Calculated properties

[Boltzmann transport with scattering in proportion to the density of states (r²SCAN's bands fitted to HSE06's, with spin-orbit coupling)] monoclinic SrCa(O2)2 [C2], temperature: 600, bands: hse06, doping: 19: thermopower at n = 10¹⁹ cm⁻³ and T = 600 K with a scattering rate proportional to the density of states = -457 μV/K, p-type Seebeck coefficient S (10¹⁹ cm⁻³, 600 K, DOS-proportional scattering) = 428 μV/K
[Boltzmann transport with scattering in proportion to the density of states (r²SCAN's bands fitted to HSE06's, with spin-orbit coupling)] orthorhombic SrCuScTe3 [Cmcm], temperature: 600, bands: hse06, doping: 19: thermopower at n = 10¹⁹ cm⁻³ and T = 600 K with a scattering rate proportional to the density of states = -273 μV/K, p-type Seebeck coefficient S (10¹⁹ cm⁻³, 600 K, DOS-proportional scattering) = 190 μV/K